rev-vdW-DF2 gives CHCHCH(O)CHCCC(ads) on Ru(10-11) a shortest C-Ru distance (adsorbate C, surface Ru) of 2.03 Å, a shortest O-Ru distance (adsorbate O, surface Ru) of 2.07 Å, a shortest H-Ru distance (adsorbate H, surface Ru) of 1.92 Å, a length of the longest C-C bond within the adsorbed species of 1.52 Å, an internal C-O bond length of the adsorbate of 1.47 Å and an internal C-H bond length of the adsorbate of 1.17 Å.